Computed values

We ran HSE06 + spin-orbit coupling on orthorhombic K₂P₃ (potassium phosphide) [Fmmm] and found that its relaxation-time-normalized electrical conductivity of the undoped crystal at 600 K is 1.8e-05 ×10¹⁸ per Ω m s and its relaxation-time-normalized electrical conductivity of the undoped crystal at 900 K is 0.0021 ×10¹⁸ per Ω m s.